Formula & System & Theory & Peak kinetic energy of the most energetic secondary recoil for a primary recoil of 6.91 eV [eV] & Peak kinetic energy of the most energetic secondary recoil for a primary recoil of 9.95 eV [eV] & Peak kinetic energy of the most energetic secondary recoil for a primary recoil of 14.3 eV [eV] & Peak kinetic energy of the most energetic secondary recoil for a primary recoil of 17.2 eV [eV] & Peak kinetic energy of the most energetic secondary recoil for a primary recoil of 20.6 eV [eV] & Peak kinetic energy of the most energetic secondary recoil for a primary recoil of 22.6 eV [eV] \\
\hline
molybdenum sulfide MoS₂ & Mo primary knock-on atom (PKA), 2H phase, S coordination 6, 150 atoms, 0 K, r2SCAN+rVV10 a and c, Miller-Bravais recoil direction [-0.32 1 -0.68 -0.47], 16° from the nearest bond, impact parameter 0.7 Å relative to the S atom 2.3 Å ahead & r²SCAN molecular dynamics & 2.2 & 3.5 & 5.5 & 6.8 & 8.4 & 9.4 \\